First-principles data

Q: What does DFT (PBEsol) give for a 2D form of PdPtSSe₂Te (remark: doubtful)?
A: The ionisation energy is 5.30 eV.

Task: estimate the WC result for the (101̄0) surface of 4H-silicon carbide (H-passivated thin film, t = 8.1 Å).
Answer: ionisation energy 5.00 eV